GeSi5C6 in P3m1 was studied in HSE06@PBE, where its calculated band gap equals 2.58 eV. the indium gallium aluminum phosphide In2Ga2AlP5 in No. 22 was studied in r2SCAN, where its volume equals 22.3 Å³/atom. Within PBE, GaInAsBi in No. 160 is found to have a bulk modulus of 42 GPa. In3Y2BN6 in No. 8 was studied in PET-MAD-S 1.6 (machine-learned potential), where its lowest optical phonon at the zone centre (negative if imaginary) equals -598.8 cm⁻¹.